{"compound": "Mg2SnTiO6", "space_group": "Pmm2, orthorhombic", "method": "LAK", "atomic volume [Å^3/atom]": 13.4}